complexation reaction [WO<sub>4</sub>]²⁻ + C<sub>7</sub>H<sub>6</sub>O<sub>3</sub> = [WO<sub>2</sub>(C<sub>7</sub>H<sub>4</sub>O<sub>3</sub>)(OH)<sub>2</sub>]²⁻ in water, ligand, in any protonation state: salicylate
functional: ωB97M-V/SMD//B3LYP-D4 with 12 explicit outer waters plus a DLPNO-CCSD(T) correction found without them
remark: not checked against measurements, and ωB97M-V/SMD's mean absolute error on binding constants is 2.5 log units
logarithmic equilibrium constant log K at 25 °C: 5.8

aqueous-phase ligand exchange between [VO(OH)<sub>3</sub>] and C<sub>6</sub>H<sub>8</sub>O<sub>7</sub> yielding [VO(C<sub>6</sub>H<sub>6</sub>O<sub>7</sub>)(OH)(H<sub>2</sub>O)] + H<sub>2</sub>O, ligand, in any protonation state: citrate
functional: LC-ωPBE-D3(BJ)/SMD//B3LYP-D4 with no outer waters
remark: not checked against measurements, and ωB97M-V/SMD's mean absolute error on binding constants is 9.3 log units
logarithmic equilibrium constant log K at 25 °C: 0.4

aqueous-phase ligand exchange between [Ti(C<sub>2</sub>O<sub>4</sub>)(OH)<sub>2</sub>(H<sub>2</sub>O)<sub>2</sub>] and C<sub>2</sub>H<sub>2</sub>O<sub>4</sub> yielding [Ti(C<sub>2</sub>O<sub>4</sub>)<sub>2</sub>(H<sub>2</sub>O)<sub>3</sub>] + H<sub>2</sub>O, ligand, in any protonation state: oxalate
functional: LC-ωPBE-D3(BJ)/SMD//B3LYP-D4 with no outer waters
remark: not checked against measurements, and ωB97M-V/SMD's mean absolute error on binding constants is 9.3 log units
logarithmic equilibrium constant log K at 25 °C: -2.7

formation of [WO<sub>2</sub>(C<sub>2</sub>H<sub>4</sub>O<sub>2</sub>)(OH)(H<sub>2</sub>O)]⁻ from [WO<sub>3</sub>(OH)]⁻ and C<sub>2</sub>H<sub>6</sub>O<sub>2</sub> in water, ligand, in any protonation state: ethylene glycol
functional: ωB97M-V/SMD//B3LYP-D4 with 12 explicit outer waters
remark: not checked against measurements, and ωB97M-V/SMD's mean absolute error on binding constants is 2.5 log units
logarithmic equilibrium constant log K at 25 °C: 4.2
standard Gibbs energy of reaction (Δ<sub>r</sub>G°) at 25 °C: -24.0 kJ/mol

ligand substitution in aqueous medium ([Mo(OH)<sub>4</sub>(H<sub>2</sub>O)<sub>2</sub>] + C<sub>6</sub>H<sub>8</sub>O<sub>7</sub> ⇄ [Mo(C<sub>6</sub>H<sub>6</sub>O<sub>7</sub>)(OH)<sub>2</sub>(H<sub>2</sub>O)] + 3 H<sub>2</sub>O), ligand, in any protonation state: citrate
functional: ωB97M-V/SMD//B3LYP-D4 with 12 explicit outer waters
remark: not checked against measurements, and ωB97M-V/SMD's mean absolute error on binding constants is 2.5 log units
logarithmic equilibrium constant log K at 25 °C: 9.1
standard Gibbs energy of reaction (Δ<sub>r</sub>G°) at 25 °C: -52.1 kJ/mol

aqueous-phase ligand exchange between [MoO<sub>2</sub>(C<sub>2</sub>O<sub>4</sub>)(H<sub>2</sub>O)<sub>2</sub>] and C<sub>2</sub>H<sub>2</sub>O<sub>4</sub> yielding [MoO<sub>2</sub>(C<sub>2</sub>HO<sub>4</sub>)<sub>2</sub>(H<sub>2</sub>O)] + H<sub>2</sub>O, ligand, in any protonation state: oxalate
functional: ωB97M-V/SMD//B3LYP-D4 with 12 explicit outer waters
remark: not checked against measurements, and ωB97M-V/SMD's mean absolute error on binding constants is 2.5 log units
logarithmic equilibrium constant log K at 25 °C: -3.7
standard Gibbs energy of reaction (Δ<sub>r</sub>G°) at 25 °C: 20.9 kJ/mol